Relaxed structures from a DFT study of Si on C's site at the C core of the Lomer edge dislocation in SiC (F-43m)

They can include metastable forms and reference structures, such as a clean host or a free molecule. Learned potentials proposed many of the starting structures, and made any amorphous part.

The defect in the dipole's cell (C279Si281, charge -2), relaxed in r2SCAN:
560
Lattice="15.3561 -15.482 -1.5404 15.3562 15.482 1.5401 0 0 12.3218" pbc="T T T"
Si 15.323 -13.815 0.001
C 16.974 -12.723 0.001
C 13.928 -12.641 0.001
Si 15.752 -9.393 0.001
Si 18.829 -9.447 0.001
Si 12.74 -9.314 0
Si 9.727 -9.203 0.001
C 20.427 -8.364 -0.001
C 14.278 -8.262 0
C 17.314 -8.307 0.001
C 8.185 -8.192 0.001
C 11.27 -8.205 0
Si 6.648 -5.16 0
Si 9.727 -5.158 0
Si 12.736 -5.068 0
Si 15.731 -4.989 0
Si 18.81 -4.96 -0.001
Si 21.933 -4.926 -0.019
Si 25.108 -4.902 0
C 8.187 -4.176 0
C 5.178 -4.058 0.001
C 11.196 -4.057 0
C 14.163 -3.906 0
C 17.209 -3.863 0.001
C 20.319 -3.805 -0.001
C 23.479 -3.751 -0.027
C 26.779 -3.847 -0.034
Si 7.041 -1.038 0
Si 9.34 -1.036 0
Si 4.183 -0.674 0
Si 12.202 -0.675 0
Si 1.135 -0.579 0
Si 15.25 -0.583 0
Si 18.348 -0.52 0.001
Si 28.751 -0.511 -0.006
Si 21.539 -0.371 0
C 15.078 -14.899 1.542
Si 14.082 -11.553 1.543
Si 17.128 -11.629 1.542
C 18.76 -10.565 1.542
C 15.669 -10.485 1.542
C 12.681 -10.367 1.541
Si 8.185 -7.18 1.54
Si 11.273 -7.183 1.54
Si 14.288 -7.192 1.541
Si 17.324 -7.194 1.542
Si 20.426 -7.214 1.542
Si 23.534 -7.216 1.54
C 6.638 -6.175 1.54
C 9.733 -6.174 1.54
C 12.777 -6.117 1.54
C 15.787 -6.083 1.541
C 18.861 -6.083 1.542
C 21.973 -6.058 1.541
Si 8.19 -3.173 1.54
Si 5.255 -3.015 1.541
Si 11.126 -3.014 1.54
Si 14.038 -2.819 1.541
Si 17.075 -2.759 1.542
Si 26.996 -2.795 1.54
Si 20.183 -2.677 1.542
Si 23.266 -2.662 1.541
C 6.774 -2.048 1.54
C 9.604 -2.048 1.54
C 3.938 -1.757 1.541
C 12.444 -1.758 1.54
C 15.457 -1.671 1.54
C 18.529 -1.615 1.541
C 28.585 -1.608 1.541
C 21.664 -1.501 1.541
Si 25.208 -1.501 1.541
Si 6.24 1.436 1.541
Si 10.145 1.433 1.539
Si 3.054 1.6 1.541
Si 13.328 1.596 1.539
Si 16.414 1.659 1.54
Si 19.434 1.756 1.541
Si 27.666 1.782 1.541
Si 22.258 2.086 1.542
Si 24.836 2.101 1.541
C 8.185 2.406 1.54
C 4.781 2.653 1.542
C 11.596 2.654 1.538
C 14.762 2.757 1.538
C 17.814 2.828 1.54
C 20.701 3.046 1.542
C 26.392 3.06 1.541
C 23.54 3.333 1.541
Si 6.62 5.937 1.54
Si 9.749 5.935 1.539
Si 12.899 6.031 1.538
Si 15.981 6.077 1.539
Si 18.989 6.16 1.54
Si 21.996 6.278 1.541
C 8.184 7.1 1.539
C 11.296 7.121 1.538
C 14.418 7.17 1.538
C 17.452 7.215 1.54
C 20.456 7.277 1.541
Si 18.996 10.41 1.54
Si 12.924 10.494 1.52
Si 16.002 10.487 1.538
C 14.522 11.616 1.539
C 17.569 11.576 1.54
Si 15.322 -13.813 3.083
C 16.973 -12.723 3.082
C 13.933 -12.632 3.09
Si 15.752 -9.393 3.082
Si 18.829 -9.447 3.083
Si 12.74 -9.312 3.082
Si 9.727 -9.201 3.082
C 20.427 -8.364 3.083
C 14.278 -8.261 3.081
C 17.314 -8.307 3.082
C 8.184 -8.191 3.081
C 11.27 -8.203 3.081
Si 6.648 -5.159 3.081
Si 9.727 -5.158 3.08
Si 12.736 -5.068 3.08
Si 15.731 -4.989 3.082
Si 18.811 -4.96 3.085
Si 21.933 -4.927 3.101
Si 25.108 -4.902 3.08
C 8.187 -4.176 3.08
C 5.178 -4.058 3.081
C 11.196 -4.057 3.08
C 14.164 -3.906 3.081
C 17.209 -3.863 3.082
C 20.319 -3.805 3.084
C 23.48 -3.752 3.108
C 26.78 -3.846 3.114
Si 7.041 -1.038 3.081
Si 9.34 -1.037 3.08
Si 4.182 -0.675 3.081
Si 12.202 -0.675 3.08
Si 1.135 -0.58 3.082
Si 15.25 -0.583 3.081
Si 18.348 -0.519 3.083
Si 28.751 -0.511 3.087
Si 21.539 -0.371 3.084
C 5.899 0.376 3.081
C 10.481 0.375 3.079
C 2.804 0.517 3.082
C 13.579 0.515 3.079
C 16.664 0.576 3.08
C 19.758 0.673 3.081
C 27.38 0.724 3.115
C 22.732 1.072 3.088
C 24.368 1.146 3.118
Si 8.187 3.577 3.08
Si 4.909 3.761 3.082
Si 11.466 3.76 3.078
Si 14.605 3.848 3.079
Si 17.653 3.913 3.08
Si 20.605 4.098 3.082
Si 26.481 4.11 3.083
Si 23.537 4.296 3.084
C 6.594 4.777 3.081
C 9.776 4.776 3.079
C 12.969 4.918 3.078
C 16.066 4.989 3.079
C 19.051 5.107 3.081
C 22.007 5.275 3.081
C 25.072 5.275 3.082
Si 11.293 8.27 3.08
Si 14.407 8.278 3.079
Si 17.442 8.283 3.08
Si 20.455 8.297 3.081
C 9.737 9.433 3.08
C 12.868 9.392 3.08
C 15.944 9.395 3.08
C 18.951 9.365 3.081
Si 14.672 12.72 3.08
Si 17.703 12.661 3.081
C 16.288 13.815 3.081
Si 25.613 -0.22 3.266
C 15.069 -14.901 4.621
Si 17.127 -11.629 4.623
Si 14.084 -11.549 4.626
C 18.76 -10.565 4.623
C 15.67 -10.482 4.624
C 12.682 -10.363 4.624
Si 8.185 -7.178 4.621
Si 11.274 -7.181 4.62
Si 14.29 -7.191 4.622
Si 17.326 -7.193 4.623
Si 20.426 -7.217 4.628
Si 23.537 -7.218 4.624
C 6.637 -6.174 4.621
C 9.733 -6.173 4.621
C 12.778 -6.115 4.621
C 15.788 -6.083 4.622
C 18.864 -6.084 4.625
C 21.972 -6.066 4.634
Si 8.189 -3.173 4.621
Si 5.25 -3.015 4.621
Si 11.128 -3.014 4.62
Si 14.045 -2.819 4.621
Si 17.096 -2.758 4.622
Si 20.248 -2.671 4.622
Si 26.836 -2.671 4.627
Si 23.523 -2.542 4.623
C 6.771 -2.049 4.621
C 9.604 -2.048 4.621
C 3.93 -1.758 4.621
C 12.448 -1.758 4.62
C 15.469 -1.671 4.621
C 18.562 -1.615 4.621
C 28.532 -1.61 4.622
C 21.769 -1.484 4.622
Si 6.239 1.436 4.622
Si 10.145 1.432 4.62
Si 3.053 1.599 4.622
Si 13.328 1.596 4.62
Si 16.413 1.659 4.621
Si 19.432 1.757 4.622
Si 27.676 1.794 4.644
Si 22.25 2.09 4.627
Si 24.825 2.137 4.647
C 8.185 2.406 4.62
C 4.781 2.652 4.622
C 11.596 2.654 4.618
C 14.762 2.757 4.619
C 17.812 2.829 4.62
C 20.696 3.05 4.624
C 26.394 3.069 4.63
C 23.524 3.351 4.637
Si 6.62 5.937 4.622
Si 9.749 5.935 4.62
Si 12.899 6.031 4.62
Si 15.98 6.078 4.62
Si 18.989 6.16 4.621
Si 21.996 6.279 4.622
C 8.184 7.1 4.621
C 11.296 7.121 4.62
C 14.418 7.17 4.621
C 17.452 7.216 4.621
C 20.455 7.278 4.621
Si 18.995 10.411 4.621
Si 12.924 10.495 4.64
Si 16.002 10.487 4.622
C 14.522 11.616 4.622
C 17.569 11.576 4.621
C 25.332 -1.471 4.685
Si 15.317 -13.815 6.161
C 16.97 -12.724 6.162
C 13.922 -12.641 6.162
Si 15.754 -9.39 6.163
Si 18.829 -9.448 6.164
Si 12.742 -9.308 6.162
Si 9.727 -9.194 6.162
C 20.428 -8.366 6.166
C 14.28 -8.259 6.162
C 17.317 -8.305 6.163
C 8.182 -8.187 6.162
C 11.271 -8.199 6.161
Si 6.647 -5.159 6.162
Si 9.727 -5.158 6.161
Si 12.739 -5.067 6.161
Si 15.737 -4.988 6.162
Si 18.823 -4.955 6.163
Si 21.962 -4.896 6.164
Si 25.115 -4.892 6.161
C 8.186 -4.176 6.161
C 5.176 -4.058 6.162
C 11.198 -4.057 6.161
C 14.168 -3.906 6.161
C 17.219 -3.862 6.162
C 20.341 -3.797 6.163
C 26.747 -3.799 6.164
C 23.54 -3.701 6.163
Si 7.039 -1.038 6.161
Si 9.339 -1.037 6.161
Si 4.178 -0.676 6.162
Si 12.203 -0.676 6.161
Si 1.125 -0.581 6.162
Si 15.255 -0.584 6.161
Si 18.357 -0.521 6.162
Si 28.732 -0.512 6.163
Si 21.551 -0.37 6.163
Si 25.534 -0.364 6.192
C 5.896 0.375 6.162
C 10.482 0.375 6.16
C 2.799 0.515 6.162
C 13.581 0.514 6.159
C 16.667 0.575 6.16
C 19.762 0.673 6.161
C 27.336 0.688 6.168
C 22.726 1.072 6.164
C 24.367 1.083 6.167
Si 8.187 3.577 6.161
Si 4.909 3.76 6.163
Si 11.467 3.76 6.159
Si 14.605 3.847 6.16
Si 17.653 3.914 6.161
Si 20.603 4.101 6.164
Si 26.481 4.118 6.167
Si 23.532 4.308 6.171
C 6.594 4.776 6.162
C 9.776 4.776 6.16
C 12.969 4.917 6.159
C 16.065 4.989 6.16
C 19.049 5.109 6.162
C 22.001 5.283 6.167
C 25.071 5.281 6.165
Si 11.292 8.269 6.163
Si 14.408 8.274 6.166
Si 17.441 8.283 6.162
Si 20.453 8.299 6.161
C 9.737 9.434 6.163
C 12.873 9.381 6.173
C 15.943 9.395 6.162
C 18.95 9.366 6.161
Si 14.635 12.721 6.161
Si 17.69 12.661 6.161
C 16.268 13.813 6.161
C 15.069 -14.901 7.702
Si 17.127 -11.63 7.702
Si 14.084 -11.55 7.697
C 18.759 -10.567 7.702
C 15.67 -10.483 7.7
C 12.682 -10.363 7.699
Si 8.185 -7.178 7.703
Si 11.274 -7.18 7.702
Si 14.291 -7.19 7.702
Si 17.329 -7.191 7.703
Si 20.434 -7.208 7.703
Si 23.541 -7.213 7.701
C 6.637 -6.173 7.702
C 9.733 -6.173 7.702
C 12.779 -6.115 7.702
C 15.791 -6.082 7.703
C 18.869 -6.08 7.703
C 21.987 -6.047 7.702
Si 8.188 -3.172 7.701
Si 5.249 -3.015 7.702
Si 11.128 -3.014 7.701
Si 14.046 -2.819 7.702
Si 17.1 -2.758 7.703
Si 20.256 -2.668 7.703
Si 26.825 -2.67 7.701
Si 23.537 -2.54 7.702
C 6.771 -2.049 7.701
C 9.604 -2.048 7.701
C 3.928 -1.758 7.702
C 12.45 -1.759 7.701
C 15.471 -1.672 7.701
C 18.567 -1.615 7.702
C 28.525 -1.61 7.701
C 21.776 -1.483 7.703
C 25.311 -1.479 7.702
Si 6.237 1.435 7.701
Si 10.146 1.432 7.7
Si 3.05 1.598 7.702
Si 13.329 1.595 7.699
Si 16.415 1.658 7.701
Si 19.434 1.756 7.702
Si 27.655 1.771 7.702
Si 22.252 2.088 7.703
Si 24.831 2.101 7.702
C 8.184 2.405 7.7
C 4.779 2.652 7.702
C 11.597 2.653 7.698
C 14.763 2.756 7.699
C 17.814 2.828 7.7
C 20.698 3.049 7.703
C 26.389 3.061 7.702
C 23.538 3.334 7.702
Si 6.621 5.936 7.703
Si 9.75 5.934 7.701
Si 12.899 6.03 7.701
Si 15.98 6.077 7.702
Si 18.987 6.162 7.702
Si 21.991 6.287 7.702
C 8.185 7.099 7.703
C 11.296 7.12 7.702
C 14.418 7.167 7.704
C 17.45 7.216 7.702
C 20.451 7.283 7.702
Si 18.992 10.411 7.702
Si 12.906 10.521 7.703
Si 15.995 10.49 7.701
C 14.513 11.619 7.702
C 17.563 11.576 7.702
Si 15.322 -13.813 9.24
C 16.973 -12.723 9.242
C 13.932 -12.632 9.234
Si 15.752 -9.393 9.241
Si 18.829 -9.448 9.241
Si 12.741 -9.312 9.241
Si 9.727 -9.201 9.241
C 20.428 -8.366 9.239
C 14.279 -8.261 9.242
C 17.315 -8.307 9.242
C 8.184 -8.191 9.242
C 11.27 -8.203 9.242
Si 6.647 -5.159 9.242
Si 9.727 -5.158 9.242
Si 12.739 -5.067 9.242
Si 15.737 -4.988 9.243
Si 18.823 -4.955 9.243
Si 21.962 -4.896 9.241
Si 25.115 -4.892 9.241
C 8.186 -4.176 9.242
C 5.176 -4.057 9.242
C 11.198 -4.057 9.241
C 14.168 -3.906 9.242
C 17.219 -3.862 9.243
C 20.341 -3.797 9.243
C 26.747 -3.799 9.238
C 23.54 -3.701 9.241
Si 7.039 -1.038 9.241
Si 9.339 -1.037 9.241
Si 4.178 -0.675 9.242
Si 12.203 -0.676 9.241
Si 1.125 -0.581 9.242
Si 15.254 -0.584 9.241
Si 18.357 -0.521 9.242
Si 28.732 -0.513 9.24
Si 21.55 -0.37 9.242
Si 25.534 -0.364 9.212
C 5.896 0.375 9.242
C 10.482 0.375 9.24
C 2.799 0.515 9.243
C 13.581 0.514 9.239
C 16.668 0.575 9.241
C 19.762 0.673 9.242
C 27.336 0.688 9.236
C 22.726 1.072 9.241
C 24.367 1.083 9.237
Si 8.187 3.576 9.241
Si 4.909 3.76 9.242
Si 11.467 3.758 9.239
Si 14.605 3.846 9.24
Si 17.654 3.912 9.241
Si 20.603 4.101 9.241
Si 26.481 4.118 9.236
Si 23.532 4.308 9.234
C 6.595 4.775 9.242
C 9.776 4.774 9.24
C 12.969 4.916 9.239
C 16.067 4.987 9.24
C 19.049 5.108 9.241
C 22.001 5.283 9.238
C 25.071 5.281 9.239
Si 11.291 8.273 9.241
Si 14.403 8.282 9.24
Si 17.439 8.284 9.242
Si 20.452 8.299 9.243
C 9.74 9.438 9.241
C 12.863 9.398 9.241
C 15.94 9.397 9.241
C 18.948 9.367 9.243
Si 14.63 12.723 9.241
Si 17.687 12.662 9.242
C 16.264 13.813 9.242
C 25.331 -1.471 10.718
C 15.078 -14.899 10.782
Si 14.082 -11.553 10.78
Si 17.128 -11.629 10.782
C 18.76 -10.565 10.782
C 15.669 -10.485 10.782
C 12.681 -10.367 10.782
Si 8.185 -7.18 10.782
Si 11.273 -7.183 10.782
Si 14.289 -7.192 10.782
Si 17.325 -7.193 10.782
Si 20.426 -7.217 10.776
Si 23.537 -7.218 10.778
C 6.638 -6.174 10.782
C 9.733 -6.174 10.782
C 12.778 -6.117 10.782
C 15.788 -6.083 10.782
C 18.863 -6.084 10.78
C 21.972 -6.065 10.77
Si 8.189 -3.172 10.782
Si 5.25 -3.015 10.782
Si 11.128 -3.014 10.782
Si 14.045 -2.819 10.782
Si 17.096 -2.758 10.783
Si 20.248 -2.671 10.784
Si 26.835 -2.671 10.775
Si 23.523 -2.542 10.781
C 6.772 -2.048 10.782
C 9.604 -2.048 10.781
C 3.93 -1.758 10.782
C 12.448 -1.758 10.781
C 15.469 -1.671 10.782
C 18.562 -1.615 10.783
C 28.531 -1.61 10.781
C 21.769 -1.484 10.783
Si 6.239 1.435 10.782
Si 10.145 1.432 10.78
Si 3.053 1.599 10.782
Si 13.328 1.595 10.78
Si 16.414 1.659 10.781
Si 19.432 1.757 10.782
Si 27.676 1.793 10.76
Si 22.25 2.09 10.779
Si 24.825 2.137 10.756
C 8.185 2.405 10.781
C 4.78 2.652 10.783
C 11.596 2.653 10.779
C 14.762 2.756 10.78
C 17.813 2.828 10.781
C 20.696 3.05 10.781
C 26.394 3.069 10.773
C 23.524 3.35 10.768
Si 6.621 5.936 10.781
Si 9.75 5.934 10.779
Si 12.899 6.03 10.779
Si 15.981 6.076 10.779
Si 18.989 6.16 10.782
Si 21.996 6.279 10.782
C 8.185 7.099 10.779
C 11.296 7.12 10.779
C 14.419 7.166 10.777
C 17.452 7.215 10.781
C 20.455 7.278 10.783
Si 18.992 10.412 10.783
Si 12.906 10.521 10.779
Si 15.995 10.49 10.781
C 14.513 11.62 10.782
C 17.563 11.577 10.782
Si 25.613 -0.22 12.138
C 5.899 0.376 12.323
C 10.481 0.375 12.321
C 2.804 0.517 12.323
C 13.579 0.515 12.32
C 16.664 0.576 12.321
C 19.758 0.672 12.321
C 27.38 0.724 12.289
C 22.732 1.071 12.317
C 24.369 1.145 12.286
Si 8.187 3.577 12.321
Si 4.909 3.76 12.323
Si 11.467 3.76 12.319
Si 14.605 3.847 12.32
Si 17.654 3.913 12.321
Si 20.605 4.098 12.323
Si 26.481 4.11 12.32
Si 23.538 4.296 12.321
C 6.595 4.776 12.322
C 9.776 4.776 12.32
C 12.969 4.917 12.319
C 16.066 4.989 12.32
C 19.051 5.106 12.322
C 22.007 5.275 12.323
C 25.072 5.275 12.321
Si 11.293 8.269 12.318
Si 14.409 8.274 12.314
Si 17.442 8.283 12.321
Si 20.455 8.297 12.323
C 9.737 9.434 12.319
C 12.873 9.381 12.308
C 15.943 9.395 12.32
C 18.951 9.365 12.322
Si 14.635 12.721 12.322
Si 17.69 12.662 12.322
C 16.267 13.814 12.323
